We ran r2SCAN on Cu2CdGeS2Se2 (No. 42) and found that its min. optical phonon freq. at Γ (imag. as negative) is 52.38 1/cm, its directionally averaged lattice thermal conductivity κ_L at 300 K is 3.969 W m-1 K-1 and its isotopically pure lattice thermal conductivity κ_pure at 300 K, averaged over x, y and z is 4.002 W m-1 K-1.
We ran PBEsol on Cu2ZnHfS4 (I-42m) (+1.6% biaxial strain in the (001) plane) and found that its min. optical phonon freq. at Γ (imag. as negative) is 60.68 1/cm.